First-principles data

HSE06 gives an Al vacancy near the interface of Si3N4 deposited on the polar faces of Al0.25Ga0.75N (1.4 Å into the Al0.25Ga0.75N from interface 2, the N face, (000-1), of Al0.25Ga0.75N against Si3N4, at a site bonded to 4 N) (remark: one site in one model; this method missed its lab check) an isotropic 14N hyperfine parameter at the most spin-polarized atom in charge state -1 of 35.4 MHz.